Computed values

Cu6SbAsSe8 (Amm2, No. 38) / PBEsol / V/N: 21.8 Å³/atom
GaAl5AgSr (P4mm, No. 99) / PBEsol / V/N: 20.0 Å³/atom
Al5ScN6 (P31m, No. 157) / r2SCAN / V/N: 11.0 Å³/atom
InSb2Se (P-1, No. 2) / PBEsol / V/N: 30.7 Å³/atom
ordered Ba0.5Sr0.5ZnSn (P-3m1, No. 164) / r2SCAN / V/N: 29.9 Å³/atom
AuNbS3 (P21/m) / rVV10 / V/N: 22.0 Å³/atom
InLuSe2 (Cm, No. 8) / HSE06 / V/N: 28.0 Å³/atom
Ag2Si4BiAs5 (P1, No. 1) / PBEsol / V/N: 23.4 Å³/atom
Sn2In4Ag2Au3Cu (Fmm2, No. 42) / PBEsol / V/N: 21.9 Å³/atom
Pt4CrV3 (I4/mmm, No. 139) / PET-OMat-S (machine-learned potential) / V/N: 14.2 Å³/atom
Lu2SbPO8 (P-42m, No. 111) / PBEsol / V/N: 11.2 Å³/atom
Ni5Pd3B4 (Cm) / MACE-MPA-0 (machine-learned potential) / V/N: 10.7 Å³/atom
Pd2Ni (I4/mmm) / PBEsol / V/N: 13.3 Å³/atom
CsCuF3 (I4/mcm) / PET-MAD-S 1.6 (machine-learned potential) / V/N: 16.3 Å³/atom
FeCo3Pd3 (Imm2) / PBEsol / V/N: 12.5 Å³/atom
Nb3Ta2TiGe3 (R3, No. 146) / HSE06 / V/N: 17.9 Å³/atom